Computed values

Mg3Hf2TiIr3Al3 in Imm2, (001) biaxial strain, ε = +1.5% | DFT-PBEsol (remark: doubtful) | orientationally averaged electronic relative permittivity ε_r,∞: 19.48 | mean long-wavelength refractive index: 4.413
zinc aluminum bismuth oxide (Zn2AlBiO6) in R3 | DFT-r2SCAN (remark: doubtful) | static ε_r: 17
Mo7Ir intermetallic in I4/mmm | DFT-HSE06 | calculated VBM–CBM gap: 0.0 eV
Mg5CdZn2O8 in P4/mmm | MACE-MPA-0 (machine-learned potential) | bulk modulus B_0: 146 GPa
Sc3CoIn2 intermetallic in P4/mmm, (110) biaxial strain, ε = -2.4% | DFT-PBEsol (remark: without LO-TO splitting) | ω_max(Γ): 279 1/cm
Ga4NP2Sb in P3m1, ε_[1-100] = +1%, uniaxial | AM05 | electronic DOS in a window of about ±0.2 eV centered on the Fermi energy: 0.114 states/eV per atom
sodium hafnium oxide (Na2Hf2O5) in C2/m, ε_[100] = -0.75%, uniaxial | SOGGA | average volume per atom: 16 Å^3/atom
ZnInAlSe2S2 in C2 | PET-OMAD-S (machine-learned potential) | max. Γ phonon freq. (computed cell): 429.5 1/cm | E_mix (ref. ZnInAlS4 and ZnInAlSe4, both I-4): 3.496 meV/atom